Calculated properties

HLiO (P4/nmm, no. 129), 2D sheet, 3 layers
functional: r²SCAN+D3(BJ)
ionization energy: 5.25 eV

SSn (Pnma, no. 62), (110) surface, 3.8 Å film
functional: LDA
ionization energy: 5.34 eV
experiment: SSn (Pnma): ionisation energy = 4.71 eV (single crystal, 300 K, XPS)

orthorhombic BF4Na, (001) surface, 13.8 Å film
functional: GGA-PBEsol
ionization energy: 9.23 eV

AlGaAs2 (Cm), (010) surface, 7.9 Å film
functional: r²SCAN
ionization energy: 5.63 eV